Computed values

[r²SCAN+rVV10] CuSc5Te8 (space group F-43m): shear modulus of elasticity = 15.6 GPa, Young's modulus E = 42.7 GPa, Poisson coefficient = 0.37, ρ = 5.13 g/cm³, bulk modulus (K) = 53.8 GPa, universal elastic anisotropy index = 0.53
[DFT-r2SCAN] NbRuRhSn (space group I-4m2, no. 119): L* value = 79, CIELAB a* = 0.00, colour coordinate b* = -3, metric chroma C*ab = 3
[DFT-r2SCAN] Ti2RhIr (space group Cmmm, no. 65): L* value = 77, CIELAB a* = 3, colour coordinate b* = 0.00, metric chroma C*ab = 3
[r²SCAN+rVV10] Rb4Ce3BiTe8 (space group R-3m): mean net atomic charge of Rb from Bader analysis = 0.78 e, mean net atomic charge of Ce from Bader analysis = 1.72 e, mean net atomic charge of Bi from Bader analysis = 0.92 e, mean net atomic charge of Te from Bader analysis = -1.15 e
[DFT-r2SCAN] Zr7Sn (space group Fm-3m): density of states at the Fermi level with spin-orbit coupling = 1.29 per eV per atom
[DFT-r2SCAN] Ba2CaPdO6 (space group Fm-3m, no. 225): Bader volume averaged over Ba sites = 22.9 Å³, Bader volume averaged over Ca sites = 10.5 Å³, Bader volume averaged over Pd sites = 9.8 Å³, Bader volume averaged over O sites = 13.4 Å³
[DFT-r2SCAN] Sr(BrO3)2·H2O (space group C2/c): first-neighbor distance r(H–O) = 0.97 Å, first-neighbor distance r(Br–O) = 1.65 Å, first-neighbor distance r(Sr–O) = 2.50 Å
[DFT-r2SCAN] Pt8Cu2Sn (space group C2/m): electron occupation of the 5d subshell per platinum atom = 9.0, Pt 5d-band center vs. EF (occupied states) = -3.34 eV, electron occupation of the 3d subshell per copper atom = 9.7, Cu 3d-band center vs. EF (occupied states) = -2.33 eV, electron occupation of the 5s subshell per tin atom = 1.3, Sn 5s-band center vs. EF (occupied states) = -8.97 eV
[DFT-r2SCAN] Ca2Pt4Zn3 (space group Cmce, no. 64): partial DOS of Ca 3d states at EF per eV and Ca atom = 0.24, partial DOS of Pt 5d states at EF per eV and Pt atom = 0.19, partial DOS of Zn 3d states at EF per eV and Zn atom = 0.009
[DFT-r2SCAN] Ti2CoNi5 (space group Pbam): net magnetic moment μ = 0.09 Bohr magnetons per atom
[DFT-r2SCAN] Ag6ThF12 (space group R-3): μ0M = 0.076 T, DOS spin polarization at EF = -100 %
[DFT-r2SCAN] Pt2AuGe4 (space group R-3m, no. 166): mean net atomic charge of Pt from Bader analysis = -0.91 e, mean net atomic charge of Au from Bader analysis = -0.40 e, mean net atomic charge of Ge from Bader analysis = 0.56 e
[r²SCAN+rVV10] C13H20N2O (space group P-1, no. 2): mean atomic volume = 7.7 Å³/atom
[DFT-HSE06] KZnPuS3 (space group Cmcm, no. 63): calculated band gap = 2.23 eV
[DFT-r2SCAN] V4AuSiC2 (space group P-6m2): electron occupation of the 3d subshell per vanadium atom = 3.9, V 3d-band center vs. EF (occupied states) = -2.81 eV, electron occupation of the 5d subshell per gold atom = 9.6, Au 5d-band center vs. EF (occupied states) = -5.07 eV, electron occupation of the 3p subshell per silicon atom = 2.9, Si 3p-band center vs. EF (occupied states) = -4.09 eV
[r²SCAN+U] BiCr2WO8 (space group Cmmm): plasma frequency = 1.94 eV, root-mean-square Fermi velocity = 4.29 ×10⁵ m/s, electrical resistivity times electron MFP = 60.7 ×10⁻¹⁶ Ω m², lowest plasma frequency ωp = 0.40 eV, highest plasma frequency ωp in any direction = 2.37 eV, product of bulk resistivity and mean free path (ρ0λ) along the optimal axis = 40.0 ×10⁻¹⁶ Ω m²
[DFT-r2SCAN] NaNb6O15F (space group Amm2, no. 38): electron effective mass along the a axis = 0.46 mₑ, effective electron mass in the c direction = 2.5 mₑ, b-axis electron effective mass = 3.1 mₑ
[DFT-r2SCAN] Ce6Mg23Ge (space group Fm-3m): L* value = 82, CIELAB a* = 1, colour coordinate b* = -3, metric chroma C*ab = 3
[r²SCAN+U] RbMnGaF6 (space group P312, no. 149): me* (DOS) = 0.37 mₑ, NC (300 K) = 5.6e+18 per cm³, energy difference from the first conduction band to the next with the same spin = 3.55 eV, opposite-spin CB edge relative to the overall CB minimum = 0.25 eV, hole effective mass = 43 mₑ, hole density-of-states effective mass = 23 mₑ
[DFT-r2SCAN] SrMg2Ti2O7 (space group Imm2): ρ = 4.29 g/cm³
[DFT-HSE06] Rb2PbF6 (space group P-3m1): calculated minimum vertical gap between the valence and conduction bands = 5.67 eV, calculated band gap with SOC = 5.66 eV, calculated spin-orbit-corrected direct band-gap energy = 5.67 eV
[r²SCAN+rVV10] C5H8NO3PS (space group P21/c): zz component of the P electric-field-gradient tensor in its principal axis system = -3.55 ×10²¹ V/m², (Vxx − Vyy)/Vzz at the P site = 0.59, zz component of the N electric-field-gradient tensor in its principal axis system = 2.06 ×10²¹ V/m², (Vxx − Vyy)/Vzz at the N site = 0.98, absolute value of the nuclear quadrupole coupling constant of nitrogen = 1.02 MHz, highest-frequency N NQR line = 1.01 MHz
[r²SCAN+U] TlPuTeO6 (space group Ima2, no. 46): electron occupation of the 5f subshell per plutonium atom = 4.6, VBM-referenced center of mass of the occupied Pu 5f partial DOS = -1.75 eV, electron occupation of the 5s subshell per tellurium atom = 0.7, VBM-referenced center of mass of the occupied Te 5s partial DOS = -9.67 eV, electron occupation of the 5p subshell per tellurium atom = 1.2, VBM-referenced center of mass of the occupied Te 5p partial DOS = -5.58 eV
[DFT-r2SCAN] CoCu2Al8 (space group C2/m, no. 12): Bader volume averaged over Co sites = 30.4 Å³, Bader volume averaged over Cu sites = 22.2 Å³, Bader volume averaged over Al sites = 10.9 Å³
[r²SCAN+rVV10] Al2AmCl8 (space group P2/c, no. 13): effective electron mass in the c direction = 0.43 mₑ, b-axis electron effective mass = 0.53 mₑ, electron effective mass perpendicular to the bc plane = 1.1 mₑ
[DFT-r2SCAN] BaZnGa2 (space group R-3m, no. 166): bare conduction-electron plasma energy Ep = 4.33 eV, minimum unscreened plasma energy over polarizations = 3.13 eV, lowest bulk plasmon energy = 10.59 eV, Q_LSP (−ε′/ε″) at 633 nm = 0.03, total solar absorptance of an opaque surface = 46 %, luminous transmittance of a 10 nm thick film = 30 %
[DFT-r2SCAN] La2Rh4GaSi3 (space group P-4m2): zz component of the La electric-field-gradient tensor in its principal axis system = 5.43 ×10²¹ V/m², (Vxx − Vyy)/Vzz at the La site = 0.45, absolute value of the nuclear quadrupole coupling constant of lanthanum = 27.0 MHz, highest-frequency La NQR line = 5.67 MHz, zz component of the Ga electric-field-gradient tensor in its principal axis system = -2.35 ×10²¹ V/m², (Vxx − Vyy)/Vzz at the Ga site = 0.00
[DFT-r2SCAN] Ca3Mg2Zn2 (space group C2/m, no. 12): product of resistivity and electron mean free path along the least favourable axis = 18.1 ×10⁻¹⁶ Ω m²
[DFT-r2SCAN] PtAg6Au12 (space group R-3, no. 148): plasma frequency = 6.73 eV, root-mean-square Fermi velocity = 10.5 ×10⁵ m/s, electrical resistivity times electron MFP = 11.8 ×10⁻¹⁶ Ω m², lowest plasma frequency ωp = 6.61 eV, highest plasma frequency ωp in any direction = 6.79 eV, product of bulk resistivity and mean free path (ρ0λ) along the optimal axis = 11.6 ×10⁻¹⁶ Ω m²
[DFT-r2SCAN] MnRhIr2 (space group P4/mmm, no. 123): shear modulus of elasticity = 147 GPa, Young's modulus E = 371 GPa, Poisson coefficient = 0.27, ρ = 16.3 g/cm³, bulk modulus (K) = 264 GPa, universal elastic anisotropy index = 0.49
[r²SCAN+U] Sr3Mn2ScO9 (space group P-3m1, no. 164): fractional change in magnetic moment per fractional change in volume = 0.24, bulk modulus (K) = 167 GPa
[r²SCAN+rVV10 shifted to the HSE06 gap] Cs2SnSe3 (space group C2/m, no. 12): static index of refraction (electronic only) = 2.10, optical permittivity ε_opt = 4.40, index of refraction n for 589 nm light = 2.22, optical birefringence (λ → ∞) = 0.121, birefringence Δn at 589 nm = 0.140, Abbe coefficient = 9.8